Rb2CrF5 (P4/mmm), +3% biaxial strain in the (001) plane
functional: PBEsol+DMFT
long-time d-shell moment in the paramagnet (maximum over sites): 2.923 μ_B
largest instantaneous d-shell magnetic moment: 3.006 μ_B